r²SCAN+rVV10 with HSE06 band edges run on TiAl(101)/quartz-type SiO₂(0001) stack finished: n-type Schottky barrier height = 2.03 eV
r²SCAN+rVV10 run on Sn(100)/LaAlO₃(10−10) stack (remark: this method failed a lab check: a work of adhesion's change between two substrates) finished: separation work = 0.71 J/m², metal–substrate work of adhesion Wa (not exceeding 2σ_metal) = 0.71 J/m², contact angle θ = 78 degrees